Calculated properties

| Compound | Symmetry | Functional | Remark | SnGeO4–SiGeO4 mixing energy (P21/c endmembers as reference) [meV per atom] |
|---|---|---|---|---|
| SnSiGe2O8 | P-1, #2 | RPBE | doubtful: it includes the strain energy of another functional's geometry | -14.06 |